Simulation summary

| Compound | Symmetry | Method | Remark | Pugh's ductility index (B/G) | Speed of longitudinal sound waves [km/s] | S-wave velocity V_S [km/s] | Mean sound speed [km/s] | Debye temperature (Θ_D) [K] | κ_ph,min [W m⁻¹ K⁻¹] |
|---|---|---|---|---|---|---|---|---|---|
| AgCu2SnSe4 | I-42m | r2SCAN | metallic, and in good metals electrons carry most of the heat | 3.63 | 3.81 | 1.71 | 1.93 | 200 | 0.49 |
| Sr₄Ti₃Nb₂O₁₅ | R3̄m, rhombohedral | r2SCAN | - | 1.67 | 8.32 | 4.80 | 5.33 | 682 | 1.8 |